{"compound": "Cu3Sn", "space_group": "Pm-3m", "system": "on the lattice of Pt3Sn", "method": "PBEsol+SOC", "near-Fermi-level density of states (DOS, window half-width ≈ 0.2 eV) [states/eV per atom]": 0.324, "average band velocity magnitude at E_F [10⁵ m/s]": 10.18}
{"compound": "MoOsSe2Te2", "space_group": "P2/m, monoclinic", "method": "DFT-PBE", "near-Fermi-level density of states (DOS, window half-width ≈ 0.2 eV) [states/eV per atom]": 0.542}
{"compound": "Zr2N", "space_group": "P42/mnm", "system": "-4.5% biaxial strain in the (001) plane, other dimensions held", "method": "PW91", "near-Fermi-level density of states (DOS, window half-width ≈ 0.2 eV) [states/eV per atom]": 0.545}
{"compound": "CoAgSi2", "space_group": "Pmn2_1, orthorhombic", "system": "at 6 GPa", "method": "DFT (r2SCAN)", "near-Fermi-level density of states (DOS, window half-width ≈ 0.2 eV) [states/eV per atom]": 0.359}
{"compound": "ordered Ba0.5Sr0.5VO3", "space_group": "P-6m2, hexagonal", "system": "on the lattice of BaSrMn2O6", "method": "DFT-PBEsol", "near-Fermi-level density of states (DOS, window half-width ≈ 0.2 eV) [states/eV per atom]": 0.471, "spin polarization ratio near the Fermi energy [%]": 80.58, "maximum local spin moment [Bohr magnetons]": 0.376}
{"compound": "ZrNbN2", "space_group": "P-6m2, hexagonal", "system": "+3.6% uniaxial strain along [11-20]", "method": "SCAN", "near-Fermi-level density of states (DOS, window half-width ≈ 0.2 eV) [states/eV per atom]": 0.425, "average band velocity magnitude at E_F [10⁵ m/s]": 4.199}
{"compound": "PbSi3C2Ge2", "space_group": "P3m1, trigonal", "system": "on the lattice of HfSi3C2Ge2", "method": "DFT-PBE", "near-Fermi-level density of states (DOS, window half-width ≈ 0.2 eV) [states/eV per atom]": 0.190}
{"compound": "ZrWCB", "space_group": "R3m, rhombohedral", "system": "+1.5% shear strain between [0001] and [1-100]", "method": "rev-vdW-DF2", "near-Fermi-level density of states (DOS, window half-width ≈ 0.2 eV) [states/eV per atom]": 0.391, "average band velocity magnitude at E_F [10⁵ m/s]": 4.610, "strain energy E_s [meV atom⁻¹]": 1.802, "shearing stress [GPa]": 3.210}
{"compound": "KFe2As2", "space_group": "I4/mmm", "method": "SCAN", "near-Fermi-level density of states (DOS, window half-width ≈ 0.2 eV) [states/eV per atom]": 0.565, "spin polarization ratio near the Fermi energy [%]": -18.56, "maximum local spin moment [Bohr magnetons]": 1.452}
{"compound": "MnVO2S2", "space_group": "Pm, monoclinic", "method": "DFT-PBEsol", "near-Fermi-level density of states (DOS, window half-width ≈ 0.2 eV) [states/eV per atom]": 0.545, "spin polarization ratio near the Fermi energy [%]": 0.70, "maximum local spin moment [Bohr magnetons]": 2.735}
{"compound": "ScNbSi", "space_group": "Fmmm, orthorhombic", "method": "vdW-DF-cx", "near-Fermi-level density of states (DOS, window half-width ≈ 0.2 eV) [states/eV per atom]": 0.575}
{"compound": "cubic Laves phase NbCr2", "system": "+2% biaxial strain in the (111) plane", "method": "LDA (VWN)", "near-Fermi-level density of states (DOS, window half-width ≈ 0.2 eV) [states/eV per atom]": 1.120}